First-principles data

hybrid DFT (HSE06) run on LuSiBO5 [P21/c] finished: theoretical direct gap Eg^dir = 7.44 eV
DFT (r2SCAN) run on C4 I1 Nb1 Sc4 [R-3m, #166] finished: compression modulus = 135 GPa
DFT (r2SCAN) run on Ru1 Se1 Zr1 [P4/nmm, #129] (remark: the magnetic order is undecided) finished: largest local moment = 0.64 Bohr magnetons, magnetic polarization J = 0.11 T, magnitude of the spin polarisation P at the Fermi energy = 2 %, min(E_non-FM) − EFM = 0.4 meV per magnetic atom
r2SCAN+rVV10 run on (100)-oriented As3 In4 Sb1 surface [Pmn21, #31] finished: surface energy per unit area = 0.60 J m⁻²
DFT (r2SCAN) run on Co7GeN [F-43m] finished: crystallographic density Dx = 8.88 g/cm³, decomposition energy (negative if stable) = 109 meV atom⁻¹, cohesive energy of the solid = 4.57 eV atom⁻¹, electronic density of states at the Fermi level N(EF) = 0.46 per eV per atom
DFT (r2SCAN) run on ScPd7 [I4/mmm], (114) surface finished: surface energy per unit area = 1.57 J m⁻²
DFT (r2SCAN) run on C8 Nb3 Sc6 [P-1, #2] finished: largest local moment = 0.04 Bohr magnetons, magnetic polarization J = 0.05 T, magnitude of the spin polarisation P at the Fermi energy = 45 %
DFT-PBEsol run on AcNiBi2 [P4/nmm] finished: ΔHf = -0.55 eV atom⁻¹
DFT (r2SCAN) run on Zr2SiO6 [I41/a] finished: compression modulus = 233 GPa
r2SCAN+rVV10 run on Ag1 Li1 S3 Si1 [P21/c, #14] finished: compression modulus = 40 GPa
r2SCAN+D4 run on (001)-oriented P1 Ra2 surface [I4/mmm, #139] (remark: perhaps lowered by a distortion) finished: surface energy per unit area = 0.25 J m⁻²
DFT (r2SCAN) run on Ga1 Ru3 Sc2 [Cmmm, #65] finished: ΔHf = -0.52 eV atom⁻¹
DFT (r2SCAN) run on Ca1 Co1 Fe1 Si2 [I-4m2, #119] finished: V/N = 15.2 Å^3/atom
DFT (r2SCAN) run on Ni3 Zn1 [Pm-3m, #221] finished: net spin moment = 0.36 μB/atom
DFT (r2SCAN) run on H3 Ni1 Y1 [Cmcm, #63] finished: ΔHf = -0.57 eV atom⁻¹
DFT (r2SCAN) run on MgSi5P2 [P-4m2], neutral Mg vacancy finished: vacancy-induced Δμ_tot = 0.00 Bohr magnetons